Calculated properties

When the NaCl-type USb(110) surface (8.6 Å film) is calculated with LDA, the workfunction is 3.91 eV.

When a Ti substitutional on Sc (site 2 of 2) in Sc2InAl2N5 in I4mm, #107 (1 in 10) is calculated with LDA (remark: doubtful), the net spin magnetic moment per cell is 0.333 μB and the maximum atom-resolved spin moment is 0.115 μB.

We ran MACE-MPA-0 (machine-learned potential) on a neutral vacant As site (next to 3 Al and 1 In) in InAl5N4As2 in R3, #146 (48-atom cell, from the pure elements) and found that its formation enthalpy is 2.24 eV.

When a neutral vacant Mg site (site 1 of 3) in Mg2ZrPt3 in P-3m1, #164 (36-atom cell) is calculated with r2SCAN, the average outward movement of the atoms coordinating the defect site is -0.170 Å and the max. displacement of host atoms is 0.245 Å.

When the VGeO4(110) surface in I4_1md, #109 (8.9 Å film) is calculated with r2SCAN, the net magnetization is 0.17 μB/atom.

We ran PBEsol on a Ba substitutional on Ca in cubic antiperovskite Ca3GeO (1 in 21) and found that its ΔE_sub is 0.96 eV.

We ran r2SCAN on a neutral vacant In site (site 1 of 2) in CaIn2PbBr6 in R3, #146 (30-atom cell) and found that its net spin magnetic moment per cell is 1 μB and its maximum atom-resolved spin moment is 0.361 μB.

We ran PET-OMat-S (machine-learned potential) on a Mg substitutional on Ag in AgAuGa2Se4 in I-4, #82 (1 in 5) and found that its ΔE_sub is -1.58 eV.

When Mn2Te3 in P63/mcm is calculated with HSE06, the net magnetization is 1.54 μB/atom.

We ran r2SCAN+rVV10 on the (110) surface of TiAg2Al in P4/mmm (4.2 Å film) (remark: doubtful: it includes the strain energy of another functional's geometry) and found that its surface energy per unit area is 1.49 J/m2.

When the (11-20) surface of HgZnO2 in R-3m (4.8 Å film) is calculated with r2SCAN, the E_vac − E_CBM is 4.05 eV.

When a freestanding sheet of Ga4Se3S in Pmc2_1, #26 (2 layers) is calculated with rVV10 (remark: doubtful), the valence band maximum below the vacuum level is 5.80 eV.

We ran HLE17 on a Ta substitutional on W (site 1 of 2) in Sr3WO6 in R-3, #148 (1 in 4) and found that its net spin magnetic moment per cell is 1 μB and its maximum atom-resolved spin moment is 0.111 μB.

We ran PBEsol on Bi substituting for Co in La2CoPtO6 in P21/c (1 in 4) and found that its net spin magnetic moment per cell is 8 μB and its maximum atom-resolved spin moment is 2.269 μB.

We ran PBEsol on the (111) surface of Rb2PoBr6 in Fm-3m (18.7 Å film) and found that its valence band maximum below the vacuum level is 6.42 eV.

We ran r2SCAN on MnRh6CdIn4 in Cmmm, #65 and found that its mass density is 10.68 g/cm3, its mean NN distance is 2.731 Å, its length of lattice vector a is 4.489 Å, its lattice constant b is 13.48 Å, its length of lattice vector c is 6.391 Å and its mean separation ⟨d⟩ between indium and its 8 closest neighbors is 2.752 Å.